Q: What does DD-PBE0 on HSE06 geometries give for a substitutional Y impurity at the Hf site neighboring Li at an interstitial site in monoclinic hafnia (P2₁/c) (charge +1, spin 1/2, about C1 symmetry, nucleus: Hf with 7 O at 2.03 to 2.23 Å, 2.23 Å from the atom with the most spin) (remark: a lower, rearranged state exists; the isotropic part lacks core polarization)?
A: The isotropic hyperfine coupling constant of ¹⁷⁷Hf is -13.6 MHz and the ¹⁷⁷Hf anisotropic hyperfine parameter b (A∥ = a + 2b) is -0.63 MHz.